Computed values

crystal & space group & system & method & remark & result \\
\hline
F-doped amorphous In-Zn-O (one F_O, In:Zn = 5:1) & - & O site, originally CN = 3 with r(O–Zn) = 1.87, 1.91 Å and r(O–In) = 2.03 Å & r2SCAN & a learned potential made the glass; not checked against measurements; one site in one model & reaction energy of filling the O vacancy (negative if favourable) (from ½F2, charge 0 when empty and +1 when filled, Fermi level at the conduction band minimum) -5.03 eV; reaction energy of filling the O vacancy (negative if favourable) (from ½F2, charge +2 when empty and +1 when filled, Fermi level at the conduction band minimum) -4.38 eV \\
reaction CH3O* → HCHO* + H* on Ru/Si-terminated CsCl-type RuSi(110) & - & - & harmonic transition-state theory on rev-vdW-DF2 & this method missed its lab check on barriers & log10 of the forward rate constant in s⁻¹ (200 °C) 2.2; log10 of the forward rate constant in s⁻¹ (300 °C) 3.9; log10 of the forward rate constant in s⁻¹ (400 °C) 5.1; log10 of the backward rate constant in s⁻¹ (300 °C, per site at unit coverages) 8.3 \\
gas-phase reaction ReCp(CO)2(OH2) → ReCp(CO)(OH2) + CO & - & - & a collision-limit estimate on CCSD(T)//PBE0-D3(BJ) & not checked against measurements & log10 of an upper bound on the high-pressure rate constant in s⁻¹ (200 °C) -8.3; log10 of an upper bound on the high-pressure rate constant in s⁻¹ (300 °C) -3.6; log10 of an upper bound on the high-pressure rate constant in s⁻¹ (400 °C) -0.3 \\
gas-phase reaction Pt(CH3)3Cp → Pt(CH3)2 + cyclo[CH(CH3)CHCHCHCH] & - & - & rev-vdW-DF2//PBE0-D3(BJ) & the same calculation in ωB97M-V missed its lab check on main-group barriers & activation enthalpy at 298 K (one step) 176.4 kJ/mol \\
InP & - & P vacancy defect (Vac_P), total magnetization (μB): 1 for q = +2, 0 for q = +1 & DD-r2SCAN & one charge is never the lowest (negative U); such values missed their lab check & relaxation energy (charge +1, from the geometry of charge +2) 0.65 eV \\
gas-phase reaction W2O4Cl4 → 2 WO2Cl2 & - & - & optB88-vdW//PBE0-D3(BJ) & not checked against measurements & dissociation enthalpy at 298 K 57.0 kJ/mol \\
clean tungsten (110) surface & - & inhibitor layer of 2,2,6,6-tetramethyl-3,5-heptanedione (enol) (bound by Hthd → C11H19O2* + ½ H2), surface cell area 1.48 nm², 0.7 molecules nm⁻² & r2SCAN+rVV10 & this form may be reached only by further steps & work function 3.95 eV \\
superlattice of alternating rutile TiO2 and SiO2 layers in the (110) orientation & - & 2 and 2 cation planes in turn, stress-free, space group Pmma, the ideal rutile cell's axes a ≤ b & r2SCAN+rVV10 & not checked against measurements; functionals disagree on whether it's polar; undoped rutile TiO2 comes out much too soft & ionic polarization from formal charges 0.0 μC/cm² \\
parallel bilayer of WSi2N4 on MoSi2N4 in AbBcBbA CaAbAaC stacking & - & registry given bottom first, anions in caps, strained to a shared lattice constant a & optB86b-vdW & not checked against measurements & computed band gap 1.38 eV \\
Al(CH3CH(CH2)CH3)2(iPr-amd) adsorbed on Al/Co-terminated CoAl(110) & - & iPr-amd: N,N'-diisopropylacetamidinate & RPBE//rev-vdW-DF2 & the same calculation in rev-vdW-DF2 missed its lab check & adsorption energy (negative if bound) 1.91 eV; formation energy (against Al(s), CH4(g), NH3(g) and H2(g)) 15.72 eV \\
Co substituting for Si at the coincidence interface of B20 CoSi(001) with Ta-terminated WC-type TaN(0001) & - & one antisite atom per 1.54 nm², 8:21 coincidence of surface cells, 0° rotation, TaN strained by -0.5% and -1.5% & r2SCAN & this method missed its lab check; an idealized interface, with no sites tried inside the TaN; the host has moments that may be an artifact; the interface was relaxed in a higher electronic state; the conductor would break within itself first & Rice-Wang change in the work of separation per antisite atom (negative if embrittling) (antisite atom on the TaN fracture surface) 1.66 eV; change in the work of separation per area (antisite atom on the TaN fracture surface) 0.17 J/m² \\
densified a-SiO2 & - & one NO molecule, one supercell's bottleneck, ring window of 8 Si + 8 O atoms, centered 2.05 Å from the nearest atom of the guest-free host, minimum contact distance d(O–O) = 2.46 Å & r2SCAN+rVV10 & the glass is a bond-switching model; the search can miss sites where the gas takes an electron or reacts & length of the hop over the barrier 3.5 Å; largest net move of an atom of the glass in the hop over the barrier 0.5 Å; barrier of that single hop from its shallower side (at coarser settings) 0.34 eV; barrier of that single hop from its deeper side (at coarser settings) 1.74 eV \\
Sr2Bi3 & #52 & r2SCAN-optimized geometry, lattice parameters a > b > c & PBEsol & without dispersion, so weakly bound layers or chains may lie too far apart & mean Fermi velocity 6.19 ×10⁵ m/s \\
pseudomorphic Nb on W(110) & - & - & r2SCAN+rVV10 & - & biaxial misfit strain (positive if stretched) (against its own bcc (110)) -4.0 % \\
gaseous Rh(acac)(C2H4)⁺ & - & doublet, cation of: (acetylacetonato)(ethylene)rhodium & ωB97X-D3(BJ) & - & shortest Rh-O distance (center to ligand) 1.928 Å; longest Rh-O distance (center to ligand) 1.950 Å; Rh-C distance (center to ligand) 2.223 Å; smallest C2H4-Rh-O angle 89 degrees; largest C2H4-Rh-O angle 176 degrees; O-Rh-O angle 95 degrees \\
gas-phase dissociation BMe2(NSi2H6) → BMe(NSi2H6) + CH3 & - & - & PBE0-D3(BJ)//ωB97X-D3(BJ) & not checked against measurements & bond dissociation energy at 0 K 4.21 eV \\